DFT results

r²SCAN+rVV10 predicts that GaN(0001), with OH on three in four of the top Ga atoms and H2O on the rest, after adsorbing 3.8 HF per nm² (1.05 nm² cell) (remark: a rebuilt layer, which a real surface needn't reach; the polar slab has an unscreened field; the starting surface has a lower form) has a mean net atomic charge (Bader) of added H with 1 N neighbours of 0.38 e and a mean length of the H-N bonds formed by added H with N coordination number 1 of 1.020 Å.
r²SCAN+rVV10 predicts that AlN(0001) with 75% of the surface Al atoms terminated by OH and 25% by H2O, after adsorption of 2.0 HF/nm² (surface unit cell of 1.00 nm²) (remark: a rebuilt layer, which a real surface needn't reach; the polar slab has an unscreened field; the starting surface has a lower form) has a mean net atomic charge (Bader) of added F with 1 Al neighbours of -0.89 e and a mean length of the F-Al bonds formed by added F with Al coordination number 1 of 1.677 Å.
r²SCAN+rVV10 predicts that β-Si3N4(10-10) with 4.5 NH2 and 4.5 NH per nm², after adsorbing 6.0 HCl per nm² (surface unit cell of 1.32 nm²) has a mean net atomic charge (Bader) of added H with 1 N neighbours of 0.47 e and a mean length of the H-N bonds formed by added H with N coordination number 1 of 1.032 Å.
r²SCAN+rVV10 gives HfN(100) slab, initially bare, with F surface coverage of 14.7 atoms per square nanometre (surface unit cell of 0.81 nm²) (remark: a rebuilt layer, which a real surface needn't reach; r2SCAN+rVV10's magnetism here may be an artefact) a mean net atomic charge (Bader) of added F with 2 Hf neighbours of -0.74 e and a mean length of the F-Hf bonds formed by added F with Hf coordination number 2 of 2.096 Å.
r²SCAN+rVV10 predicts that pristine CoSi2(111) slab with Si-Co-Si trilayer termination after I adsorption at 8.2 per nm² (surface unit cell of 1.10 nm²) has a Bader charge averaged over added I bonded to 1 Co and 1 Si of -0.35 e, a mean r_I–Co for added I bound to 1 Co and 1 Si of 2.666 Å and a mean iodine–silicon bond length for newly added iodine bonded to 1 cobalt and 1 silicon of 2.574 Å.
r²SCAN+rVV10 gives GaAs(110) slab, initially bare, with F surface coverage of 1.5 atoms per square nanometre (surface unit cell of 1.35 nm²) (remark: a rebuilt layer, which a real surface needn't reach) a mean net atomic charge (Bader) of added F with 2 Ga neighbours of -0.77 e and a mean length of the F-Ga bonds formed by added F with Ga coordination number 2 of 1.924 Å.
r²SCAN+rVV10 gives surface-hydroxylated m-ZrO2(001) having 7.5 bridging hydroxyls (OH) per nm² and then taking up 3.7 HCl/nm² (surface unit cell of 1.07 nm²) a mean net atomic charge (Bader) of added H with 1 O neighbours of 0.63 e and a mean length of the H-O bonds formed by added H with O coordination number 1 of 0.967 Å.
r²SCAN+rVV10 gives the half-OH, half-H terminated Ge(100)-(2×1) surface (one of each per dimer, every OH on the same side of the row) with F in place of 2.3 OH per nm² (surface unit cell of 1.28 nm²) a mean net atomic charge (Bader) of added F with 1 Ge neighbours of -0.72 e and a mean length of the F-Ge bonds formed by added F with Ge coordination number 1 of 1.754 Å.